DFT results

formula & symmetry & functional & result \\
\hline
monoclinic SbTe5 & C2 & r²SCAN+D4 & D_calc 5.93 g cm⁻³; ΔE vs. competing phases 27 meV atom⁻¹ \\
hexagonal ZnBe2Te3 & P6_1 & r²SCAN+rVV10 & D_calc 5.34 g cm⁻³; ΔE vs. competing phases 16 meV atom⁻¹; E_coh 3.30 eV/atom \\